Relaxed structures from a DFT study of interstitial H in amorphous Ga-Sn-Zn oxide (Ga:Sn:Zn = 1:2:4)

They can include metastable forms and reference structures, such as a clean host or a free molecule. Learned potentials proposed many of the starting structures, and made any amorphous part.

A periodic cell (Ga10HO95Sn20Zn40, charge -1), relaxed in r2SCAN:
166
Lattice="12.6784 0 0 0 12.6784 0 0 0 12.6784" pbc="T T T"
O 12.462 9.454 0.144
O 8.95 10.234 0.1
O 0.804 12.196 0.14
O 10.428 2.895 0.172
O 2.879 9.122 0.214
O 6.061 1.712 0.311
O 8.801 5.547 0.259
O 5.65 5.939 0.452
Zn 2.584 0.54 0.553
Zn 8.661 3.589 0.721
Sn 12.32 3.146 0.807
Zn 11.609 12.607 0.835
O 8.367 0.467 0.898
Zn 3.067 3.632 0.941
O 10.654 7.588 0.912
Zn 5.007 11.199 0.871
O 0.918 6.633 1.284
Zn 8.815 11.375 1.609
O 1.346 3.764 1.777
Sn 12.418 8.232 1.801
O 7.836 7.684 1.867
O 12.246 1.406 2.031
O 11.496 4.503 2.061
Ga 4.948 5.997 2.147
Zn 9.443 6.496 2.062
Sn 6.89 1.365 2.176
Zn 3.071 9.027 2.207
O 6.018 12.228 2.161
O 7.749 3.142 2.299
O 4.214 4.322 2.297
O 10.628 11.931 2.389
O 2.605 0.481 2.491
O 4.041 10.636 2.517
O 4.213 7.561 2.664
O 1.239 9.027 2.825
Sn 0.564 5.285 2.895
O 11.076 9.197 3.098
Ga 0.909 0.738 3.169
Zn 10.127 0.925 3.217
O 5.071 1.635 3.23
O 8.21 10.502 3.24
O 11.876 6.837 3.28
Ga 7.795 8.723 3.375
O 9.177 5.364 3.541
Sn 4.42 12.353 3.463
O 6.101 5.92 3.59
Ga 4.774 3.358 3.709
O 8.097 0.741 3.833
Zn 10.603 4.128 3.773
O 2.102 6.005 3.946
Sn 11.337 10.883 4.057
O 0.414 11.807 4.127
Zn 1.632 7.83 4.337
O 10.363 2.33 4.436
Zn 5.045 7.461 4.407
O 0.964 1.86 4.582
O 12.402 4.506 4.648
Sn 7.564 5.035 4.596
O 6.324 3.434 4.75
O 9.001 7.994 4.663
O 6.485 8.665 4.709
Sn 11.012 7.764 4.843
Sn 7.853 11.622 4.906
O 5.887 11.9 4.931
O 10.001 12.02 5.064
O 3.662 3.398 5.242
O 3.349 12.52 5.213
Zn 8.544 2.056 5.292
Zn 1.916 11.158 5.332
Zn 2.631 1.691 5.425
Zn 12.061 2.421 5.463
Zn 2.923 5.296 5.539
O 2.209 9.267 5.453
O 11.361 9.611 5.698
O 0.213 7.385 5.793
O 8.556 3.841 6.006
O 4.166 6.828 6.028
O 10.563 6.201 6.104
O 7.278 6.201 6.249
Zn 5.305 2.863 6.284
Sn 7.697 8.271 6.345
O 8.188 10.238 6.315
Sn 12.453 5.478 6.477
Zn 3.585 8.577 6.637
Zn 4.986 11.871 6.608
O 8.332 0.635 6.739
O 11.56 0.989 6.931
Zn 0.706 9.036 6.896
Ga 10.077 12.58 6.868
O 1.711 5.143 7.022
O 12.162 3.534 7.128
O 2.077 1.581 7.34
O 1.409 11.127 7.315
O 5.134 1.343 7.404
O 4.242 10.239 7.413
Ga 7.693 4.275 7.548
O 5.759 4.361 7.511
Zn 5.45 6.415 7.46
Zn 10.344 9.536 7.474
Zn 0.607 0.205 7.635
Zn 1.464 3.382 7.76
O 6.343 8.121 7.929
O 9.088 8.068 7.888
Zn 9.872 6.267 7.984
O 6.298 11.759 8.093
O 2.346 8.479 8.233
O 10.232 11.339 8.152
Zn 11.231 2.393 8.348
Ga 3.552 1.194 8.412
O 12.108 9.162 8.351
O 11.781 5.998 8.471
Sn 7.03 0.812 8.56
O 7.583 2.721 8.641
Zn 5.905 9.958 8.7
Sn 2.718 10.445 8.803
O 8.399 5.312 8.885
Ga 4.77 3.99 9.01
O 4.201 5.744 9.136
H 10.258 1.355 9.327
Zn 2.632 6.95 9.345
O 3.305 12.343 9.314
O 3.585 2.71 9.446
Zn 12.114 10.851 9.449
O 0.043 12.673 9.424
Zn 7.733 7.809 9.541
O 1.036 3.606 9.595
Zn 12.309 7.782 9.582
Zn 9.107 11.084 9.73
O 10.817 3.598 9.923
O 7.528 9.862 9.898
O 8.337 0.175 10.134
Sn 12.357 4.915 10.091
O 4.372 10 10.163
O 5.796 0.942 10.342
Zn 7.711 4.035 10.257
O 1.018 6.512 10.342
O 1.349 10.218 10.316
O 10.64 10.213 10.548
O 5.687 3.983 10.671
Zn 4.653 11.967 10.746
O 6.605 6.553 10.773
O 11.05 7.267 10.945
Zn 2.154 3.082 11.046
Zn 0.186 0.586 11.146
Sn 10.15 1.998 11.064
O 3.616 7.359 11.106
Sn 4.776 5.768 11.244
Zn 4.948 2.337 11.533
O 8.249 2.611 11.49
O 8.535 8.105 11.496
Ga 4.308 8.927 11.68
O 10.945 0.332 11.771
Sn 7.295 0.628 11.838
Ga 7.399 9.901 11.755
O 0.573 2.248 11.98
O 3.059 4.838 11.966
Sn 10.398 8.918 11.986
O 6.347 11.474 12.023
O 12.332 4.89 12.109
Zn 1.529 6.144 12.231
Sn 1.571 10.462 12.261
O 3.452 11.69 12.329
O 3.259 2.139 12.39
Zn 10.705 5.933 12.378
O 6.004 8.812 12.474
Sn 7.319 7.023 12.659

A periodic cell (Ga10HO95Sn20Zn40, charge -1), relaxed in HSE06:
166
Lattice="12.6784 0 0 0 12.6784 0 0 0 12.6784" pbc="T T T"
O 12.483 9.45 0.143
O 8.955 10.219 0.089
O 0.812 12.185 0.134
O 10.446 2.912 0.166
O 2.9 9.149 0.202
O 6.075 1.699 0.305
O 8.799 5.55 0.262
O 5.657 5.955 0.449
Zn 2.583 0.548 0.558
Zn 8.668 3.583 0.72
Sn 12.331 3.151 0.805
Zn 11.628 12.622 0.85
O 8.354 0.448 0.893
O 10.655 7.606 0.912
Zn 4.996 11.212 0.87
Zn 3.067 3.654 0.95
O 0.882 6.633 1.281
Zn 8.84 11.364 1.592
O 1.337 3.797 1.767
Sn 12.417 8.243 1.799
O 7.833 7.683 1.853
O 12.285 1.418 2.016
O 11.497 4.502 2.054
Ga 4.967 5.997 2.147
Zn 9.429 6.488 2.059
Sn 6.886 1.348 2.166
Zn 3.089 9.024 2.196
O 6.005 12.232 2.165
O 7.767 3.094 2.288
O 4.236 4.323 2.3
O 10.632 11.942 2.403
O 2.608 0.488 2.499
O 4.031 10.652 2.521
O 4.211 7.545 2.671
O 1.251 9.009 2.806
Sn 0.542 5.298 2.89
O 11.101 9.215 3.1
Ga 0.913 0.737 3.175
Zn 10.073 0.909 3.241
O 5.085 1.631 3.231
O 8.2 10.489 3.215
O 11.862 6.852 3.278
Ga 7.801 8.709 3.366
O 9.152 5.35 3.541
Sn 4.416 12.357 3.462
O 6.122 5.921 3.583
Ga 4.788 3.351 3.705
O 8.075 0.722 3.845
Zn 10.594 4.125 3.765
O 2.072 6.003 3.94
Sn 11.333 10.889 4.065
O 0.404 11.802 4.124
Zn 1.606 7.832 4.333
O 10.348 2.327 4.436
Zn 5.061 7.449 4.406
O 0.952 1.845 4.594
O 12.386 4.515 4.636
Sn 7.56 5.047 4.619
O 9.014 8.005 4.656
O 6.499 8.659 4.697
O 6.326 3.452 4.752
Sn 11.015 7.768 4.843
Sn 7.833 11.594 4.862
O 5.881 11.887 4.917
O 9.981 12.006 5.064
O 3.668 3.394 5.229
O 3.349 12.52 5.2
Zn 8.54 2.049 5.312
Zn 1.917 11.156 5.341
Zn 2.625 1.691 5.426
Zn 12.043 2.406 5.466
Zn 2.912 5.299 5.523
O 2.196 9.26 5.461
O 11.349 9.606 5.687
O 0.196 7.381 5.795
O 8.534 3.846 6.019
O 4.167 6.832 6.027
O 10.567 6.206 6.096
O 7.274 6.232 6.234
Zn 5.297 2.878 6.287
Sn 7.702 8.284 6.333
O 8.155 10.249 6.285
Sn 12.44 5.47 6.462
Zn 3.577 8.582 6.643
Zn 4.999 11.873 6.604
O 8.343 0.669 6.784
O 11.54 0.974 6.941
Zn 0.723 9.02 6.911
Ga 10.056 12.566 6.872
O 1.686 5.132 6.99
O 12.148 3.534 7.118
O 2.083 1.587 7.345
O 1.417 11.131 7.325
O 5.136 1.348 7.403
Zn 5.47 6.417 7.441
O 4.238 10.247 7.413
O 5.766 4.362 7.524
Zn 10.373 9.522 7.48
Ga 7.691 4.236 7.573
Zn 0.608 0.208 7.652
Zn 1.445 3.382 7.752
O 6.357 8.133 7.915
O 9.088 8.071 7.864
Zn 9.861 6.261 7.967
O 10.217 11.32 8.145
O 6.3 11.769 8.093
Zn 11.221 2.382 8.347
O 2.358 8.491 8.25
Ga 3.561 1.205 8.411
O 12.123 9.156 8.36
O 11.775 5.98 8.469
Sn 7.031 0.804 8.574
O 7.554 2.708 8.668
Zn 5.909 9.966 8.695
Sn 2.727 10.457 8.799
O 8.406 5.288 8.882
Ga 4.78 4.001 9.027
O 4.212 5.748 9.152
O 3.311 12.348 9.298
H 10.218 1.347 9.363
O 3.604 2.714 9.447
Zn 2.643 6.963 9.368
O 0.031 12.676 9.433
Zn 7.726 7.824 9.537
Zn 12.123 10.845 9.461
O 1.054 3.619 9.591
Zn 12.3 7.763 9.583
Zn 9.115 11.081 9.736
O 10.845 3.581 9.925
O 7.531 9.858 9.906
O 8.316 0.159 10.137
Sn 12.367 4.904 10.077
O 4.375 10.009 10.158
O 5.801 0.937 10.349
Zn 7.703 4.025 10.272
O 1.015 6.503 10.335
O 1.374 10.24 10.319
O 10.649 10.211 10.564
O 5.684 3.995 10.689
Zn 4.645 11.972 10.745
O 6.607 6.552 10.78
O 11.047 7.277 10.953
Sn 10.162 2.01 11.076
Zn 2.164 3.091 11.05
O 3.636 7.366 11.109
Zn 0.179 0.585 11.159
Sn 4.782 5.777 11.251
Zn 4.954 2.334 11.541
O 8.266 2.595 11.494
O 8.537 8.099 11.498
Ga 4.319 8.935 11.668
O 10.944 0.356 11.792
Sn 7.296 0.615 11.836
Ga 7.397 9.898 11.757
O 0.576 2.26 11.978
O 3.069 4.856 11.971
Sn 10.393 8.912 11.984
O 6.354 11.471 12.028
O 12.331 4.891 12.086
Zn 1.504 6.123 12.233
Sn 1.578 10.463 12.257
O 3.451 11.702 12.328
O 3.264 2.155 12.405
Zn 10.713 5.945 12.381
O 6.01 8.807 12.463
Sn 7.325 7.023 12.651

A periodic cell (Ga10HO95Sn20Zn40, charge +1), relaxed in r2SCAN:
166
Lattice="12.6784 0 0 0 12.6784 0 0 0 12.6784" pbc="T T T"
Sn 7.229 7.132 0.02
O 8.917 10.398 0.079
H 6.588 2.937 0.222
O 2.764 9.119 0.203
O 12.451 9.621 0.21
O 6.126 2.084 0.281
O 8.677 5.675 0.388
O 5.615 5.959 0.426
Zn 2.676 0.465 0.582
Zn 5.101 11.034 0.85
Zn 11.626 12.455 0.756
O 8.252 0.576 0.937
Zn 3.114 3.635 0.927
O 10.655 7.698 0.897
O 10.284 2.648 1.033
O 0.894 6.591 1.138
Sn 12.382 2.986 1.215
Zn 8.909 4.044 1.486
Zn 8.734 11.46 1.646
O 7.809 7.896 1.831
Sn 12.452 8.241 1.759
O 1.456 3.707 1.914
O 5.876 12.389 2.004
O 12.38 1.19 2.096
O 11.64 4.558 2.14
Ga 4.958 5.986 2.138
Zn 9.422 6.804 2.134
Zn 3.088 9.029 2.195
Sn 6.847 1.423 2.301
O 4.222 4.317 2.308
O 10.587 11.963 2.326
O 2.639 0.307 2.495
O 7.501 3.291 2.52
O 4.209 10.519 2.545
O 4.172 7.523 2.657
Zn 10.191 1.198 2.771
O 1.273 8.972 2.821
Sn 0.686 5.348 2.895
O 11.088 9.19 3.072
Ga 0.993 0.551 3.272
O 5.013 1.632 3.349
O 9.181 5.268 3.282
O 11.967 6.867 3.283
O 8.146 10.565 3.257
O 6.249 6.073 3.448
Ga 7.715 8.797 3.407
Sn 4.427 12.29 3.455
O 8.115 0.758 3.793
Ga 4.589 3.346 3.774
Zn 10.716 4.303 3.952
O 2.174 6.024 4.006
Sn 11.275 10.892 4.007
O 0.42 11.67 4.158
O 10.464 2.37 4.283
Sn 7.533 4.927 4.409
Zn 5.039 7.444 4.382
Zn 1.619 7.829 4.368
O 1.002 1.748 4.611
O 9.009 7.942 4.573
O 12.546 4.516 4.683
O 6.073 3.63 4.818
Sn 11.041 7.766 4.838
O 6.452 8.667 4.759
O 5.903 11.901 4.908
Sn 7.876 11.652 4.959
O 9.985 11.983 5.051
Zn 8.745 1.978 5.227
O 3.342 12.422 5.226
O 3.507 3.383 5.33
Zn 12.087 2.361 5.446
Zn 1.91 11.066 5.374
Zn 2.65 1.598 5.487
O 2.196 9.202 5.525
Zn 2.904 5.3 5.641
O 11.351 9.594 5.68
O 8.52 3.771 5.831
O 0.196 7.329 5.867
O 10.561 6.093 5.999
O 4.188 6.788 6.025
O 7.353 6.109 6.165
Zn 5.234 2.875 6.327
Sn 7.723 8.209 6.312
O 8.22 10.184 6.304
Sn 12.45 5.416 6.522
Zn 4.95 11.799 6.569
O 8.366 0.552 6.672
Zn 3.577 8.495 6.689
O 11.626 0.874 6.833
Ga 10.123 12.499 6.831
Zn 0.707 8.965 6.97
O 12.286 3.445 7.134
O 1.746 5.258 7.263
O 5.122 1.339 7.407
O 2.117 1.543 7.399
Ga 7.676 4.309 7.381
Zn 5.492 6.401 7.43
Zn 10.349 9.495 7.45
O 4.243 10.16 7.43
O 1.423 11.05 7.385
O 5.735 4.407 7.508
Zn 0.702 0.12 7.582
Zn 1.52 3.356 7.785
Zn 9.8 6.206 7.866
O 9.103 8.023 7.861
O 6.38 8.077 7.905
O 6.251 11.748 8.06
O 10.315 11.303 8.15
O 2.315 8.362 8.293
O 12.084 9.117 8.398
Sn 7.044 0.792 8.472
Ga 3.59 1.15 8.466
Zn 11.642 1.941 8.474
O 7.531 2.709 8.472
O 11.657 5.873 8.492
Zn 5.932 9.926 8.655
O 8.398 5.23 8.814
Sn 2.755 10.353 8.843
Zn 2.325 6.504 8.934
Ga 4.812 3.982 9.017
O 4.122 5.7 9.172
O 12.563 0.284 9.34
O 3.364 12.285 9.347
Zn 12.109 10.911 9.391
O 3.63 2.687 9.5
Zn 7.733 7.855 9.546
O 0.959 3.429 9.624
Zn 12.293 7.677 9.576
O 10.801 3.061 9.725
Zn 9.133 11.134 9.71
O 7.551 9.895 9.871
O 8.375 0.227 9.982
Sn 12.171 4.67 10.03
Zn 7.799 3.851 10.101
O 4.367 9.923 10.174
O 1.288 10.361 10.271
O 5.875 0.992 10.37
O 0.881 6.245 10.355
O 5.75 4.002 10.658
O 10.7 10.494 10.666
O 6.498 6.77 10.785
Zn 4.737 11.917 10.752
O 11.017 7.513 10.958
Zn 0.1 0.733 11.134
Zn 2.083 3.16 11.118
Sn 4.774 5.771 11.2
O 3.488 7.278 11.283
Zn 4.8 2.294 11.355
O 8.376 2.657 11.507
Sn 10.373 2.517 11.638
O 8.509 8.195 11.568
Sn 7.456 0.724 11.745
Ga 4.228 8.882 11.699
Ga 7.387 9.972 11.729
O 10.888 0.617 11.835
O 11.19 4.528 11.783
O 0.239 2.527 12.037
O 3.082 4.767 11.953
Sn 10.396 9.12 12.024
O 6.408 11.601 11.973
Zn 1.849 6.433 12.142
Zn 10.371 6.194 12.194
Sn 1.564 10.534 12.217
O 3.496 11.625 12.339
O 3.175 2.093 12.377
O 5.916 8.989 12.538
O 0.816 12.321 12.667

A periodic cell (Ga10HO95Sn20Zn40, charge +1), relaxed in HSE06:
166
Lattice="12.6784 0 0 0 12.6784 0 0 0 12.6784" pbc="T T T"
Sn 7.207 7.149 0.025
O 0.795 12.306 0.01
O 8.912 10.351 0.078
O 6.058 1.927 0.18
O 2.758 9.139 0.187
O 12.449 9.57 0.189
H 6.476 2.781 0.395
O 8.647 5.686 0.381
O 5.594 6.002 0.448
Zn 2.655 0.471 0.579
Zn 5.062 11.025 0.844
Zn 11.589 12.55 0.776
O 8.251 0.509 0.877
O 10.285 2.731 0.926
O 10.625 7.69 0.897
Zn 3.094 3.622 0.96
O 0.863 6.575 1.137
Sn 12.319 2.985 1.231
Zn 8.797 3.968 1.387
Zn 8.772 11.431 1.625
Sn 12.424 8.211 1.747
O 1.404 3.716 1.894
O 7.756 7.841 1.877
O 5.929 12.269 2.05
O 7.266 3.209 2.148
Zn 9.376 6.722 2.105
O 12.344 1.214 2.154
Sn 6.879 1.305 2.242
O 11.614 4.556 2.171
Ga 4.95 5.983 2.162
Zn 3.066 9.008 2.183
O 4.23 4.307 2.319
O 10.62 11.917 2.345
O 2.647 0.345 2.499
O 4.131 10.541 2.543
O 4.178 7.527 2.674
O 1.242 8.943 2.799
Sn 0.662 5.337 2.895
O 11.092 9.165 3.08
Zn 10.217 0.974 3.152
Ga 1.006 0.568 3.282
O 5.069 1.585 3.297
O 9.082 5.184 3.292
O 11.947 6.853 3.287
O 8.189 10.575 3.269
Ga 7.754 8.812 3.416
Sn 4.434 12.282 3.449
O 6.144 5.976 3.571
Ga 4.824 3.335 3.706
O 8.149 0.791 3.791
Zn 10.688 4.296 3.947
O 2.138 6.019 4.002
Sn 11.323 10.845 4.013
O 0.433 11.673 4.152
O 10.438 2.388 4.394
Zn 5.044 7.481 4.396
Zn 1.585 7.829 4.363
O 1.029 1.747 4.633
Sn 7.562 5.069 4.583
O 9.009 7.923 4.583
O 12.53 4.509 4.691
O 6.332 3.483 4.77
Sn 11.036 7.751 4.835
O 6.48 8.688 4.758
Sn 7.894 11.682 4.947
O 5.931 11.904 4.89
O 10.04 12.017 5
O 3.368 12.439 5.208
Zn 8.669 2.068 5.293
O 3.681 3.405 5.252
Zn 2.718 1.665 5.442
Zn 1.937 11.078 5.377
Zn 12.125 2.396 5.476
O 2.182 9.203 5.517
Zn 2.946 5.288 5.597
O 11.347 9.577 5.667
O 0.18 7.33 5.868
O 8.58 3.871 5.955
O 10.568 6.093 5.985
O 4.198 6.806 6.041
O 7.344 6.222 6.228
Zn 5.321 2.893 6.298
Sn 7.728 8.288 6.332
O 8.268 10.227 6.265
Sn 12.461 5.42 6.512
Zn 4.967 11.783 6.543
O 8.38 0.566 6.64
Zn 3.553 8.506 6.696
O 11.646 0.878 6.835
Ga 10.14 12.516 6.802
Zn 0.717 8.966 6.973
O 12.312 3.47 7.16
O 1.764 5.259 7.223
O 5.169 1.355 7.396
O 2.169 1.578 7.363
Zn 5.523 6.431 7.429
O 4.229 10.173 7.43
O 1.434 11.069 7.381
Ga 7.714 4.234 7.515
O 5.784 4.409 7.512
Zn 10.382 9.507 7.459
Zn 0.752 0.157 7.583
Zn 1.541 3.373 7.81
Zn 9.785 6.219 7.846
O 9.114 8.047 7.843
O 6.395 8.126 7.916
O 6.293 11.731 8.003
O 10.313 11.326 8.129
O 2.309 8.385 8.302
Ga 3.629 1.171 8.441
O 12.102 9.136 8.402
Sn 7.019 0.773 8.485
Zn 11.657 1.925 8.477
O 7.543 2.672 8.543
O 11.656 5.886 8.465
Zn 5.913 9.949 8.677
Sn 2.748 10.375 8.835
O 8.414 5.237 8.878
Zn 2.335 6.514 8.926
Ga 4.818 4.013 9.01
O 4.139 5.72 9.175
O 12.6 0.295 9.34
O 3.376 12.3 9.306
Zn 12.11 10.929 9.398
O 3.648 2.708 9.466
O 0.967 3.456 9.642
Zn 12.284 7.688 9.579
Zn 7.719 7.873 9.565
O 10.816 3.06 9.701
Zn 9.139 11.138 9.699
O 7.549 9.902 9.883
O 8.349 0.212 9.971
Sn 12.164 4.683 9.984
Zn 7.754 3.877 10.186
O 4.346 9.932 10.168
O 5.851 0.968 10.312
O 0.875 6.254 10.329
O 1.303 10.392 10.277
O 5.729 4.021 10.662
O 10.693 10.483 10.663
O 6.472 6.769 10.807
Zn 4.704 11.923 10.758
O 10.994 7.527 10.944
Zn 0.095 0.734 11.148
Zn 2.04 3.187 11.169
Sn 4.758 5.776 11.223
Zn 4.775 2.29 11.316
O 3.48 7.277 11.289
O 8.383 2.626 11.496
Sn 10.38 2.535 11.597
O 8.49 8.181 11.569
Sn 7.433 0.72 11.714
O 11.18 4.564 11.703
Ga 4.213 8.884 11.684
Ga 7.37 9.985 11.729
O 10.889 0.638 11.817
O 3.08 4.779 11.978
Sn 10.386 9.109 12.014
O 6.392 11.605 11.954
O 0.21 2.536 12.064
Zn 1.825 6.424 12.133
Zn 10.341 6.197 12.169
Sn 1.537 10.532 12.222
O 3.472 11.631 12.337
O 3.152 2.104 12.372
O 5.9 9.001 12.53

A periodic cell (Ga10HO95Sn20Zn40, charge +1), relaxed in r2SCAN:
166
Lattice="12.6784 0 0 0 12.6784 0 0 0 12.6784" pbc="T T T"
O 0.798 12.295 0.003
O 8.914 10.366 0.087
O 8.464 5.628 0.242
O 2.751 9.119 0.217
O 12.42 9.537 0.19
O 6.291 2.133 0.268
O 5.604 5.954 0.426
Zn 2.7 0.448 0.584
Zn 7.636 3.841 0.572
Zn 11.579 12.464 0.775
O 8.313 0.545 0.943
Zn 3.165 3.642 0.923
O 10.597 7.593 0.852
Zn 5.107 11.046 0.863
O 10.381 2.535 1.043
O 0.885 6.52 1.139
Sn 12.527 2.857 1.288
H 10.059 3.361 1.438
Zn 8.716 11.433 1.647
Sn 12.402 8.147 1.738
O 7.799 7.843 1.833
O 1.544 3.658 1.974
Zn 9.322 6.571 1.991
O 5.95 12.347 2.042
O 12.429 1.082 2.139
O 11.685 4.418 2.143
Ga 4.952 6.01 2.15
Sn 6.865 1.446 2.237
Zn 3.059 9.05 2.216
O 4.266 4.322 2.304
O 10.603 11.882 2.347
O 7.57 3.324 2.416
O 2.67 0.277 2.496
O 4.21 10.519 2.558
O 4.172 7.548 2.66
O 1.226 8.923 2.787
Sn 0.691 5.299 2.914
Zn 10.135 0.952 3.098
O 11.065 9.111 3.065
Ga 1.043 0.47 3.318
O 5.023 1.633 3.285
O 11.966 6.792 3.273
O 8.165 10.546 3.27
Ga 7.758 8.765 3.406
O 9.247 5.393 3.451
O 6.224 6.058 3.481
Sn 4.466 12.292 3.461
O 8.124 0.782 3.805
Ga 4.653 3.345 3.76
Zn 10.685 4.238 3.909
O 2.18 6.003 4.005
Sn 11.308 10.803 4.018
O 0.443 11.604 4.189
O 10.466 2.337 4.357
Sn 7.57 4.953 4.412
Zn 5.045 7.472 4.388
Zn 1.604 7.815 4.351
O 1.032 1.708 4.621
O 9 7.985 4.643
O 12.53 4.476 4.69
O 6.171 3.559 4.783
Sn 11.014 7.701 4.814
O 6.467 8.683 4.752
O 5.921 11.925 4.931
Sn 7.886 11.651 4.961
O 10.026 11.986 5.019
O 3.367 12.438 5.23
Zn 8.698 2.015 5.294
O 3.569 3.4 5.316
Zn 1.96 11.063 5.409
Zn 2.689 1.628 5.494
Zn 12.132 2.374 5.455
O 2.198 9.189 5.511
Zn 2.929 5.308 5.643
O 11.346 9.541 5.675
O 0.204 7.31 5.837
O 8.55 3.812 5.863
O 10.571 6.098 6.048
O 4.195 6.806 6.03
O 7.342 6.125 6.188
Zn 5.283 2.901 6.322
Sn 7.718 8.238 6.326
O 8.222 10.219 6.334
Sn 12.462 5.407 6.52
Zn 4.969 11.834 6.591
O 8.384 0.559 6.678
Zn 3.583 8.516 6.689
O 11.656 0.871 6.829
Ga 10.144 12.512 6.815
Zn 0.702 8.949 6.949
O 12.332 3.444 7.152
O 1.765 5.266 7.263
O 5.148 1.38 7.428
O 2.149 1.559 7.405
Ga 7.69 4.384 7.385
Zn 5.489 6.427 7.446
Zn 10.342 9.514 7.447
O 4.247 10.187 7.429
O 1.432 11.057 7.392
O 5.748 4.426 7.511
Zn 0.734 0.138 7.581
Zn 1.559 3.372 7.817
Zn 9.833 6.254 7.9
O 6.372 8.114 7.912
O 9.095 8.053 7.883
O 6.252 11.79 8.095
O 10.319 11.327 8.152
O 2.318 8.379 8.288
O 12.088 9.13 8.384
Sn 7.044 0.836 8.516
Ga 3.619 1.177 8.491
Zn 11.671 1.95 8.46
O 7.568 2.75 8.48
O 11.692 5.891 8.489
Zn 5.936 9.959 8.666
O 8.41 5.292 8.833
Sn 2.759 10.368 8.849
Zn 2.332 6.52 8.918
Ga 4.848 3.986 9.03
O 4.124 5.704 9.166
O 12.578 0.291 9.338
Zn 12.109 10.914 9.379
O 3.363 12.306 9.355
O 3.628 2.729 9.497
Zn 7.744 7.903 9.541
Zn 12.3 7.697 9.57
O 10.831 3.088 9.693
O 0.973 3.445 9.655
Zn 9.16 11.213 9.74
O 7.571 9.958 9.868
O 8.391 0.313 10.04
Sn 12.199 4.708 10.033
Zn 7.87 3.883 10.084
O 4.369 9.942 10.173
O 1.285 10.362 10.276
O 5.866 1.049 10.37
O 0.893 6.278 10.358
O 5.791 4.053 10.665
O 10.71 10.503 10.68
O 6.408 6.887 10.768
Zn 4.733 11.963 10.763
O 10.955 7.495 10.889
Zn 0.109 0.682 11.142
Zn 2.181 3.148 11.066
Sn 4.754 5.8 11.183
O 3.463 7.298 11.292
Zn 4.932 2.375 11.52
O 8.49 8.2 11.534
Sn 10.49 2.555 11.611
O 8.476 2.821 11.591
Ga 4.207 8.908 11.696
Ga 7.386 10.035 11.712
O 10.885 0.629 11.839
Sn 7.436 0.781 11.8
O 11.169 4.567 11.758
O 3.095 4.768 11.95
O 0.183 2.513 12.046
Sn 10.385 9.091 12.007
O 6.401 11.64 11.972
Zn 10.197 6.173 12.071
Zn 1.846 6.429 12.149
Sn 1.531 10.508 12.229
O 3.498 11.611 12.341
O 3.2 2.092 12.382
O 5.901 9.046 12.549
Sn 7.144 7.231 12.672
